First-principles data

CuAu5 in Amm2, No. 38 by r²SCAN → resistivity times mean free path along worst axis 9.92 ×10⁻¹⁶ Ω m²
Ti3Ir2Zn in P-3m1, No. 164 by r²SCAN → plasma frequency 4.07 eV, rms Fermi velocity 3.43 ×10⁵ m/s, resistivity times mean free path 10.9 ×10⁻¹⁶ Ω m², lowest plasma frequency 3.17 eV, highest plasma frequency 4.46 eV, resistivity times mean free path along best axis 9.38 ×10⁻¹⁶ Ω m²
CaPdGa5 in P4/mmm by r²SCAN → states at the Fermi level 0.30 per eV per atom
CuInZrS3 in P21/m by r²SCAN → energy of formation -1.09 eV per atom
NbRhAuZn in P4mm, No. 99 by r²SCAN → electrons per atom (filled shells, Zn 3d) 10, band centre from the Fermi level (filled shells, Zn 3d) -7.45 eV
NiCu2Zn9 in P-1, No. 2 by r²SCAN → plasma frequency 7.84 eV, rms Fermi velocity 11.1 ×10⁵ m/s, resistivity times mean free path 9.25 ×10⁻¹⁶ Ω m², lowest plasma frequency 7.67 eV, highest plasma frequency 8.14 eV, resistivity times mean free path along best axis 8.78 ×10⁻¹⁶ Ω m²
CsRbHfCl6 in P-31c, No. 163 by r2SCAN+rVV10 → electron mass (in the ab plane) 14 m_e, electron mass (along c) 15 m_e
TiPd4Pt3 in Immm by r²SCAN (remark: metallic, and in good metals electrons carry most of the heat) → bulk over shear modulus 2.65, longitudinal sound speed 4.69 km/s, transverse sound speed 2.35 km/s, mean sound speed 2.64 km/s, Debye temperature 319 K, minimum lattice thermal conductivity 0.86 W/(m K)
ScHfZnAl in F-43m, No. 216 by r²SCAN → electrons per atom (filled shells, Al 3p) 2.7, band centre from the Fermi level (filled shells, Al 3p) -2.65 eV
Mg2AlSi2 in P-1, No. 2 by r²SCAN → states at the Fermi level per eV per atom of its element (Al 3p) 0.21, states at the Fermi level per eV per atom of its element (Si 3p) 0.19
CH2N4 in P1 by r2SCAN+rVV10 shifted to the HSE06 gap → refractive index at 589 nm (at 28° from a) 1.45, refractive index at 589 nm (at 44° from b) 1.77, refractive index at 589 nm (at 4° from c) 1.82
CePaS4 in I4_1/amd, No. 141 by r²SCAN → electron mass (in the ab plane) 5.0 m_e, electron mass (along c) 7.8 m_e
Gd2InGe2 in P4/mbm, No. 127 by r²SCAN → shear modulus 37.4 GPa, Young's modulus 95.1 GPa, Poisson ratio 0.27, density 8.18 g/cm³, hydrostatic bulk modulus 68.3 GPa, universal anisotropy index 0.75
Hf4Ga2CN in P-3m1, No. 164 by r²SCAN → field gradient Vzz (Ga) -15.8 ×10²¹ V/m², field gradient's asymmetry (Ga) 0.00, quadrupole coupling size (Ga) 65.3 MHz, highest NQR line (Ga) 32.7 MHz, field gradient Vzz (C) 0.35 ×10²¹ V/m², field gradient's asymmetry (C) 0.00
La2YGe2 in P4/mbm, No. 127 by r²SCAN → volume 28.1 Å³ per atom
Co2RuInN in P4/mmm, No. 123 by r²SCAN → net moment 0.03 μB per atom